First-principles data

At the DFT (r2SCAN) level, the sulfur-containing Σ = 3 (110) twist boundary in body-centred cubic Mo (substitutional at Mo site, 2.37 solute atoms/nm²) (remark: the solute changed the boundary's structure) shows a minimum S-Mo distance of 2.37 Å, a q<sub>Bader</sub>(S solute) of -1.10 e and an expansion normal to the boundary relative to the clean boundary of -0.07 Å.